{"compound": "bare amorphous Al2O3", "system": "reaction Hf(MeCp)2Me(OMe) → Hf(MeCp)2(OMe)* + Me* (Hf(MeCp)2Me(OMe) = methoxo(methyl)bis(methylcyclopentadienyl)hafnium), 1.11 nm² cell", "method": "optB88-vdW//r²SCAN+rVV10", "remark": "not checked against measurements; one patch of a glass that a learned potential made", "reaction energy with the products still adsorbed, referenced to the separated reactants [eV]": -2.94}
{"compound": "loss of one H atom from adsorbed CHC to the Al/Ir-terminated IrAl(110) surface, leaving C2* and H*", "method": "optB88-vdW//rev-vdW-DF2", "remark": "not checked against measurements", "ΔE_rxn (species adsorbed separately) [eV]": 0.00}